[DFT-r2SCAN] BiRuSbO6 (P-31c, trigonal), (10-10)-oriented surface, a half-occupied layer of Bi2O4 termination above RuSb, from the bulk band edges: ionization potential = 4.94 eV